## Ge- and Ce-codoped o-Hf0.5Zr0.5O2 (Pca2₁), Ge at 6.25% and Ce at 6.25% of the cation sublattice, 0 GPa, Hf14Zr14Ge2Ce2O64 quasirandom supercell, single configuration
DFT-HSE06 results
average clamped static dielectric constant: 26.4
static dielectric constant for E ∥ a (long axis), clamped cell: 20.6
static dielectric constant along b at fixed strain: 29.2
static relative permittivity ε_r along the polar c-axis at constant strain: 29.4